Compound & Space group & Theory & Magnetic moment per atom [μ_B/atom] \\
\hline
Ir$_5$Ta$_3$Sc$_2$ & P2/m & r2SCAN & 0.00 \\
SiB$_2$P$_4$ & I$\bar{4}$ & r2SCAN+rVV10 & 0.00 \\
GaZn$_3$N$_3$ & Pnma & r2SCAN & 0.00 \\
Al$_2$Ni$_2$O$_5$ & C2/m & r2SCAN+U & 0.00 \\
BaYCuO3 & Cmce & r2SCAN & 0.00 \\
CoAg$_2$Ge$_2$Te$_5$ & P$\bar{3}$ & r2SCAN+rVV10 & 0.00 \\
Ni$_2$Mn$_2$GeSi & Pmc2$_1$ & r2SCAN & 1.05 \\
SnMgTl$_2$Te$_4$ & C2/c & r2SCAN+rVV10 & 0.00 \\
In$_2$Ca$_2$SrN$_4$ & Cm & r2SCAN & 0.00 \\
thorium nitride iodide (ThNI) & P4/nmm & vdW-DF-cx & 0.00 \\
VCaO$_2$ & Fd$\bar{3}$m & r2SCAN & 0.00 \\
MnLaAsTe & Pmmn & r2SCAN+rVV10 & 0.00 \\